Hf2 S3 Se1, sheet / vdW-DF-cx (remark: doubtful: it includes the strain energy of another functional's geometry) / mixing energy relative to isostructural HfS2 and HfSe2 sheets: 1.265 meV atom⁻¹
Hf3Se5S, sheet / revPBE (remark: doubtful: it includes the strain energy of another functional's geometry) / mixing energy relative to isostructural HfS2 and HfSe2 sheets: -0.807 meV atom⁻¹
Hf4 S7 Se1, sheet / LDA (remark: doubtful: the cell and its end members may not have kept one structure) / mixing energy relative to isostructural HfS2 and HfSe2 sheets: -0.207 meV atom⁻¹
Hf3 S5 Se1, sheet / r²SCAN (remark: doubtful: it includes the strain energy of another functional's geometry) / mixing energy relative to isostructural HfS2 and HfSe2 sheets: -0.469 meV atom⁻¹